Simulation summary

| Compound | Symmetry | Functional | Mean atoms-in-molecules (AIM) basin volume for Ag [Å3] | Mean atoms-in-molecules (AIM) basin volume for Au [Å3] | Mean atoms-in-molecules (AIM) basin volume for O [Å3] |
|---|---|---|---|---|---|
| AgAuO₂ | Pmna | DFT-r2SCAN | 19.2 | 17.4 | 11.0 |